Zn3Pt, (100) thin film, ≈8-Å-thick layer | TM (remark: doubtful) | average DOS within approximately ±0.2 eV of the Fermi level 0.262 states/eV per atom